1. ordered BaZr0.5Ti0.5N2 (P4mm): PBEsol modulus of rigidity (Hill average) 45.48 GPa, Hill-averaged Young's modulus 119.9 GPa, elastic stiffness constant C11 179.0 GPa, elastic stiffness constant C12 123.2 GPa, elastic stiffness constant C13 73.98 GPa
2. Sc3TiO (Pm-3m): SevenNet-l3i5 (machine-learned potential) (remark: not the ground state) modulus of rigidity (Hill average) 36.88 GPa, Hill-averaged Young's modulus 97.92 GPa, elastic stiffness constant C11 137.6 GPa, elastic stiffness constant C12 73.03 GPa, elastic stiffness constant C44 40.30 GPa, ν (Hill average) 0.327